DFT results

Task: estimate the DFT-r2SCAN result for MgNi9In2 (space group R-3m).
Answer: nearest neighbours (Ni–Ni) 2.37 Å, nearest neighbours (Ni–In) 2.73 Å and nearest neighbours (Mg–Ni) 2.76 Å

Task: estimate the r2SCAN+rVV10 result for K$_{3}$Ru$_{2}$Br$_{9}$ (space group No. 176).
Answer: nearest neighbours (Ru–Br) 2.50 Å and nearest neighbours (K–Br) 3.32 Å

Task: estimate the DFT-r2SCAN result for MgAg$_{4}$Au$_{5}$ (space group No. 123).
Answer: nearest neighbours (Mg–Au) 2.84 Å and nearest neighbours (Ag–Au) 2.85 Å

Task: estimate the DFT-r2SCAN result for FeRhIrAl (space group No. 216).
Answer: nearest neighbours (Fe–Ir) 2.59 Å, nearest neighbours (Fe–Rh) 2.59 Å and nearest neighbours (Rh–Al) 2.59 Å